Simulation summary

the gas-phase dissociative ionization e⁻ + C3H6 → C2H3⁺ + CH3 + 2 e⁻ (parent molecule: propene) was studied in r2SCAN-D4//ωB97X-D3(BJ), where its 0 K thermochemical limit for the reaction equals 12.71 eV.
Within r2SCAN molecular dynamics, one impact of a neutral 5 eV Cl atom on single-layer MoS2 (incident along the normal, aimed at a point 0.1 Å from the highest Mo atom, on a line that passes 1.77 Å from S at the top and 1.80 Å from S at the top, slab at 0 K, depths below the host's highest atom, negative above it) (remark: one trajectory, not a mean) is found to have a projectile kinetic energy at 97.5 fs of 1.93 eV, a projectile kinetic energy at 116.5 fs of 2.01 eV, a projectile kinetic energy at 136 fs of 1.80 eV and a projectile kinetic energy at 156.6 fs of 1.64 eV.
HfO2 in the polar orthorhombic Pca2_1 phase (biaxial strain +2% in the (111) film plane, domain-wall-free switching through Pbcm with oxygen anions penetrating the cation planes) was studied in HSE06 on r2SCAN+rVV10 geometries (remark: not checked against measurements), where its ferroelectric switching energy barrier equals 214.5 meV per formula unit.
Within HSE06, O vacancy in the vicinity of the a-In3GaZn2O8/a-HfO2 interface (d = 6.4 Å from interface 1 into a-In3GaZn2O8, first shell 1 Ga / 2 In / 1 Zn, EF = EV (a-In3GaZn2O8), μ ref. O2 molecule) (remark: one site in one model; a lower structure may be missing; not checked against measurements) is found to have an E^f (q = +2) of -2.23 eV.
the Σ3 (552)/(112)[1-10] asymmetric tilt grain boundary in CsCl-type IrAl was studied in r2SCAN, where its radius of the largest interstitial hole, to the nearest nucleus equals 2.15 Å.
a bilayer of GaSe-type Ga2SSe (Se-Ga-Ga-S from the bottom) on H-MoTe2 in AbA CaaC stacking (site order bottom to top, uppercase = anion, coherently strained layers) was studied in HSE06 on r2SCAN+rVV10 geometries (remark: not checked against measurements), where its calculated energy band gap equals 1.33 eV.
An In atom (neighbours O at 2.13, 2.22, 2.30, 2.36, 2.36 and 2.54 Å; H at 1.95 Å; nearest metal Ga at 3.19 Å; 1.95 Å from the defect) at an O vacancy holding two H (charge 0; as two H on metals; the missing O was bonded to 1 In and 2 Ga; nearest metals Ga at 1.9 Å, Ga at 2.0 Å, In at 2.2 Å, In at 3.2 Å and Ga at 3.2 Å) in a-InGaO (In:Ga = 1:1) was studied in r2SCAN ΔSCF (remark: not checked against measurements; a learned potential made the glass), where its core-electron binding energy shift ΔCEBE of In 3d from the In mean in the defect-free film equals 0.25 eV.
An O atom (bonded to 1 In, 1 Ga and 2 Zn; 3.79 Å from the defect) at an O vacancy holding two H (charge +2; as one H on metal and a hydroxyl; the missing O was bonded to 2 In, 1 Ga and 1 Zn; nearest metals Zn at 2.0 Å, Ga at 2.1 Å, In at 2.6 Å, In at 2.7 Å and Ga at 3.3 Å) in amorphous InGaZnO4 with a low mass density of 4.75 g cm⁻³ was studied in LAK on r2SCAN geometries (remark: such values missed their lab check; a learned potential made the glass), where its ¹⁷O quadrupolar coupling constant C_Q equals -2.54 MHz.